Calculated properties

When gaseous IF (name: iodine monofluoride) is calculated with r2SCAN-D4//ωB97X-D3(BJ) (remark: not checked against measurements), the vertical ionization energy is 10.35 eV, the adiabatic ionization energy is 10.34 eV, the vertical electron affinity is 1.35 eV, the adiabatic electron affinity is 2.35 eV and the anion vertical detachment energy is 3.29 eV.
We ran CCSD(T)//ωB97X-D3(BJ) on gaseous SiF2(NMe2) (name: (dimethylamido)difluorosilicon) (remark: not checked against measurements) and found that its vertical ionization energy is 8.13 eV, its adiabatic ionization energy is 7.05 eV, its vertical electron affinity is 0.90 eV, its adiabatic electron affinity is 1.77 eV and its anion vertical detachment energy is 2.69 eV.
When gaseous Si(OEt)3 (name: triethoxosilicon) is calculated with PBE0-D3(BJ)//ωB97X-D3(BJ) (remark: not checked against measurements), the vertical ionization energy is 7.43 eV, the adiabatic ionization energy is 5.88 eV, the vertical electron affinity is 0.40 eV, the adiabatic electron affinity is 1.34 eV and the anion vertical detachment energy is 2.22 eV.
When gaseous AlMe(SiH3) (name: methyl(silyl)aluminium) is calculated with r2SCAN-D4//ωB97X-D3(BJ) (remark: not checked against measurements), the vertical ionization energy is 7.15 eV, the adiabatic ionization energy is 6.34 eV, the vertical electron affinity is 0.72 eV, the adiabatic electron affinity is 1.19 eV and the anion vertical detachment energy is 1.51 eV.
When gaseous (CH2SiH3)2 (name: 1,4-disilabutane) is calculated with r2SCAN-D4//ωB97X-D3(BJ) (remark: this method's mean absolute error is over its lab check's limit), the vertical ionization energy is 9.75 eV.
We ran ωB97M-V//ωB97X-D3(BJ) on gaseous SeO2 (name: selenium dioxide) and found that its vertical ionization energy is 11.86 eV and its adiabatic electron affinity is 1.94 eV.
We ran CCSD(T)//ωB97X-D3(BJ) on gaseous Te(OH)(OEt) (name: ethoxo(hydroxo)tellurium) (remark: not checked against measurements) and found that its vertical ionization energy is 8.35 eV, its adiabatic ionization energy is 8.03 eV, its adiabatic electron affinity is 1.05 eV and its anion vertical detachment energy is 2.68 eV.
When gaseous Ta(iPr)Cl4 (name: tetrachloro(isopropyl)tantalum) is calculated with ωB97M-V//ωB97X-D3(BJ) (remark: not checked against measurements), the vertical ionization energy is 10.00 eV, the adiabatic ionization energy is 8.44 eV, the vertical electron affinity is 1.99 eV, the adiabatic electron affinity is 2.29 eV and the anion vertical detachment energy is 2.56 eV.
We ran r2SCAN-D4//ωB97X-D3(BJ) on gaseous LaFCl2 (name: dichlorofluorolanthanum) and found that its vertical ionization energy is 10.52 eV.
When gaseous Zn(SH) (name: (sulfanyl)zinc) is calculated with PBE0-D3(BJ)//ωB97X-D3(BJ) (remark: not checked against measurements), the vertical ionization energy is 8.25 eV, the adiabatic ionization energy is 8.19 eV, the vertical electron affinity is 1.47 eV, the adiabatic electron affinity is 1.67 eV and the anion vertical detachment energy is 1.90 eV.
When gaseous MoF5(NHtBu) (name: (tert-butylamido)pentafluoromolybdenum) is calculated with r2SCAN-D4//ωB97X-D3(BJ) (remark: not checked against measurements), the vertical ionization energy is 10.09 eV, the vertical electron affinity is 2.35 eV, the adiabatic electron affinity is 3.09 eV and the anion vertical detachment energy is 3.33 eV.
When gaseous ZrCl3(NSi2H6) (name: trichloro(disilylamido)zirconium) is calculated with B2GP-PLYP-D3(BJ)//ωB97X-D3(BJ) (remark: not checked against measurements), the vertical ionization energy is 10.33 eV, the adiabatic ionization energy is 9.57 eV, the vertical electron affinity is 0.57 eV, the adiabatic electron affinity is 1.26 eV and the anion vertical detachment energy is 1.94 eV.
When gaseous WPhCl5 (name: pentachloro(phenyl)tungsten) is calculated with ωB97M-V//ωB97X-D3(BJ) (remark: not checked against measurements), the vertical ionization energy is 9.09 eV and the adiabatic ionization energy is 8.65 eV.
When gaseous RuOBr2 (name: dibromooxoruthenium) is calculated with r2SCAN-D4//ωB97X-D3(BJ) (remark: not checked against measurements; a ground state's spin is unsure), the vertical ionization energy is 9.08 eV, the adiabatic ionization energy is 9.07 eV, the vertical electron affinity is 2.50 eV and the adiabatic electron affinity is 2.81 eV.
When gaseous BCl3(NMe3) (name: trichloro(trimethylamine)boron) is calculated with ωB97M-V//ωB97X-D3(BJ) (remark: not checked against measurements), the vertical ionization energy is 10.14 eV and the adiabatic ionization energy (the cation is in loosely held pieces) is 8.80 eV.
When gaseous W(CO)3 (name: tricarbonyltungsten) is calculated with B2GP-PLYP-D3(BJ)//ωB97X-D3(BJ) (remark: not checked against measurements), the vertical ionization energy is 8.28 eV, the adiabatic ionization energy is 8.22 eV, the vertical electron affinity is 1.75 eV, the adiabatic electron affinity is 1.85 eV and the anion vertical detachment energy is 1.86 eV.
When gaseous Ir(NMe2)2 (name: bis(dimethylamido)iridium) is calculated with PBE0-D3(BJ)//ωB97X-D3(BJ) (remark: not checked against measurements), the vertical ionization energy is 7.15 eV, the vertical electron affinity is 0.91 eV, the adiabatic electron affinity is 1.00 eV and the anion vertical detachment energy is 0.97 eV.
When gaseous RhCp(CO)(PH3) (name: carbonyl(cyclopentadienyl)(phosphine)rhodium) is calculated with PBE0-D3(BJ)//ωB97X-D3(BJ) (remark: not checked against measurements), the vertical ionization energy is 6.94 eV, the adiabatic ionization energy is 6.68 eV, the adiabatic electron affinity is 0.26 eV and the anion vertical detachment energy is 1.01 eV.
When gaseous FeI2(CO)3 (name: tricarbonyldiiodoiron) is calculated with ωB97M-V//ωB97X-D3(BJ) (remark: not checked against measurements; a ground state's spin is unsure), the vertical ionization energy is 8.57 eV and the adiabatic electron affinity is 3.16 eV.
When gaseous SbH2(SiH3) (name: dihydrido(silyl)antimony) is calculated with ωB97M-V//ωB97X-D3(BJ) (remark: not checked against measurements), the vertical ionization energy is 9.24 eV and the adiabatic ionization energy is 8.54 eV.
We ran ωB97M-V//ωB97X-D3(BJ) on gaseous Rh(OAc)3 (name: tris(acetato)rhodium) (remark: not checked against measurements; far from the other functionals) and found that its vertical ionization energy is 9.16 eV and its adiabatic ionization energy is 8.96 eV.
When gaseous SeO2Br (name: bromodioxoselenium) is calculated with r2SCAN-D4//ωB97X-D3(BJ) (remark: not checked against measurements), the vertical ionization energy is 10.92 eV, the adiabatic ionization energy (the cation is rearranged) is 9.27 eV, the vertical electron affinity is 3.71 eV, the adiabatic electron affinity is 4.28 eV and the anion vertical detachment energy is 4.46 eV.
We ran r2SCAN-D4//ωB97X-D3(BJ) on gaseous SnHI (name: hydridoiodotin) (remark: not checked against measurements) and found that its vertical ionization energy is 8.60 eV, its adiabatic ionization energy is 8.55 eV and its adiabatic electron affinity is 1.69 eV.
We ran CCSD(T)//ωB97X-D3(BJ) on gaseous VF4 (name: vanadium tetrafluoride) (remark: not checked against measurements; a large triples correction; a structure keeps a stray imaginary mode) and found that its vertical ionization energy is 10.71 eV, its adiabatic ionization energy is 10.40 eV, its vertical electron affinity is 2.30 eV and its adiabatic electron affinity is 3.15 eV.
We ran CCSD(T)//ωB97X-D3(BJ) on gaseous Ti(NMe2) (name: (dimethylamido)titanium) (remark: not checked against measurements; a ground state's spin is unsure) and found that its vertical ionization energy is 6.10 eV, its adiabatic ionization energy is 5.91 eV, its vertical electron affinity is 0.80 eV and its adiabatic electron affinity is 0.87 eV.
We ran PBE0-D3(BJ)//ωB97X-D3(BJ) on gaseous GeCl2(PH3) (name: dichloro(phosphine)germanium) (remark: not checked against measurements) and found that its vertical ionization energy is 9.09 eV, its adiabatic ionization energy is 8.51 eV, its adiabatic electron affinity (the anion is in loosely held pieces) is 1.21 eV and its anion vertical detachment energy (the anion is in loosely held pieces) is 1.84 eV.
When gaseous TeH(NMe2) (name: (dimethylamido)hydridotellurium) is calculated with B2GP-PLYP-D3(BJ)//ωB97X-D3(BJ) (remark: not checked against measurements), the vertical ionization energy is 8.30 eV, the adiabatic ionization energy is 7.45 eV, the adiabatic electron affinity (the anion is in loosely held pieces) is 0.56 eV and the anion vertical detachment energy (the anion is in loosely held pieces) is 2.24 eV.
When gaseous SiOI2 (name: diiodooxosilicon) is calculated with CCSD(T)//ωB97X-D3(BJ), the vertical ionization energy is 10.26 eV and the adiabatic ionization energy is 9.96 eV.
When gaseous GaMe(OH) (name: hydroxo(methyl)gallium) is calculated with CCSD(T)//ωB97X-D3(BJ) (remark: not checked against measurements), the vertical ionization energy is 7.72 eV, the adiabatic ionization energy is 6.74 eV, the vertical electron affinity is 1.06 eV, the adiabatic electron affinity is 1.40 eV and the anion vertical detachment energy is 1.65 eV.
We ran r2SCAN-D4//ωB97X-D3(BJ) on gaseous GaMe(OMe)2 (name: dimethoxo(methyl)gallium) (remark: not checked against measurements) and found that its vertical ionization energy is 9.02 eV, its adiabatic ionization energy (the cation is rearranged) is 8.41 eV, its adiabatic electron affinity is 0.43 eV and its anion vertical detachment energy is 1.47 eV.
When gaseous InMe(NH3) (name: ammine(methyl)indium) is calculated with PBE0-D3(BJ)//ωB97X-D3(BJ) (remark: not checked against measurements), the vertical ionization energy is 6.71 eV and the adiabatic ionization energy is 6.47 eV.
We ran CCSD(T)//ωB97X-D3(BJ) on gaseous AsOI2 (name: diiodooxoarsenic) (remark: not checked against measurements) and found that its vertical ionization energy is 8.96 eV, its adiabatic ionization energy (the cation is rearranged) is 8.09 eV and its adiabatic electron affinity is 4.12 eV.